GdPt2In, (10-10) film, about 8 Å thick, with La for the outermost Gd by DFT (PBEsol) → DOS within ~0.2 eV of E$_{F}$ 0.498 states/eV per atom, spin polarization near the Fermi level 0.70 %, maximum site-projected spin moment 6.929 Bohr magnetons
Sc$_{2}$BiSbTe$_{6}$ in Cm, #8 by r²SCAN+D3(BJ) → formation energy per atom -0.81 eV atom⁻¹
ZnGeO3 in Pnma by DFT (PBEsol) → average volume per atom 9.4 Å³ per atom
tetragonal Cs$_{2}$AgF$_{4}$, (001) facet, 14.4 Å thick film by HSE06 hybrid DFT (remark: doubtful: it includes the strain energy of another functional's geometry) → surface energy γ 0.11 J/m2
W$_{4}$Mo$_{4}$Cr in Fmmm, #69, (010) facet, 9.3 Å thick film by HSE06 hybrid DFT (remark: doubtful: it includes the strain energy of another functional's geometry) → surface energy γ 3.56 J/m2
SrMg6Ag2 in P4/mmm by DFT-LDA → DOS within ~0.4 eV of E$_{F}$ 0.429 states/eV per atom
CsK2CoO2 in I4/mmm, neutral O vacancy, 30-atom cell, from the pure elements by r²SCAN+rVV10 (remark: doubtful: the cell isn't fully relaxed) → energy of formation 6.21 eV
MnFeSi$_{2}$ in Fm-3m, #225, point defect $\mathrm{Re_{Mn}}$, 1 in every 8 substituted by optB86b-vdW (remark: doubtful: it includes the strain energy of another functional's geometry) → ΔE$_{sub}$ 1.07 eV
Cu2SiS3 in Fdd2 by WC (remark: doubtful: it includes the strain energy of another functional's geometry) → formation energy per atom -0.51 eV atom⁻¹
TaGeTe$_{4}$ in Cmc2$_{1}$, #36 by r²SCAN-L → DOS within ~0.4 eV of E$_{F}$ 0.394 states/eV per atom
Cd8S6SeTe in R3m, neutral Cd vacancy (site 7 of 8), 48-atom cell, from the pure elements by SG4 (remark: doubtful: it includes the strain energy of another functional's geometry) → energy of formation 3.63 eV
dhcp Al in P63/mmc, neutral Al vacancy (site 1 of 2), 36-atom cell, from the pure elements by r²SCAN+D3(BJ) (remark: doubtful: it includes the strain energy of another functional's geometry) → energy of formation 0.96 eV
B2 iron monosilicide by PBEsol+DMFT → largest paramagnetic-state d-shell local moment at long times 0.128 Bohr magnetons, largest unscreened (instantaneous) d-shell local moment 1.553 Bohr magnetons
MnCuGa in P6$_{3}$/mmc, #194, (11-20) facet, 8.2 Å thick film by DFT (PBEsol) → workfunction 4.79 eV
Cd$_{7}$S$_{6}$Se in P1, #1, point defect $\mathrm{In_{Cd}}$ (site 4 of 7), 1 in every 14 substituted by PET-OMAD-S (machine-learned potential) → ΔE$_{sub}$ 0.41 eV
cherepanovite (rhodium monoarsenide), (100) facet, 11.2 Å thick film by WC → calculated bandgap energy 0.00 eV; vs observed: bulk RhAs (B31, Pnma): band gap 0 eV (a metal, no gap)
Zr$_{6}$IrCu$_{5}$ in Cmmm, #65, (010) facet, 20.4 Å thick film by HISS → workfunction 3.77 eV
ScPdAg in Cmcm, #63, (001) facet, 10.7 Å thick film by r2SCAN meta-GGA → surface energy γ 1.42 J/m2
FePtPdCu in I-4m2, #119 by DFT-LDA → DOS within ~0.4 eV of E$_{F}$ 0.709 states/eV per atom, spin polarization near the Fermi level -52.18 %, maximum site-projected spin moment 3.072 Bohr magnetons
NbIr in Pmma, #51, (001) facet, 4.8 Å thick film by r2SCAN meta-GGA → surface energy γ 2.12 J/m2
NbVO$_{4}$ in Cmcm, #63 by r2SCAN meta-GGA → average volume per atom 12.9 Å³ per atom
Ta$_{5}$Pt in Cmmm, #65, (010) facet, 13.5 Å thick film by r²SCAN+D3(BJ)-ATM → surface energy γ 3.32 J/m2
ordered Cs$_{0.4}$Li$_{0.6}$Br in C2/m, #12, point defect $\mathrm{Se_{Br}}$ (4-fold site), 1 in every 15 substituted by DFT (PBEsol) → net spin magnetic moment per cell 1 Bohr magnetons, maximum site-projected spin moment 0.304 Bohr magnetons
Mn$_{2}$CoAl in F-43m, #216, point defect $\mathrm{Cd_{Mn}}$ (next to 4 Co and 4 Mn), 1 in every 16 substituted by mBEEF → calculated HOMO-LUMO energy gap ΔE$_{HL}$ 0.000 eV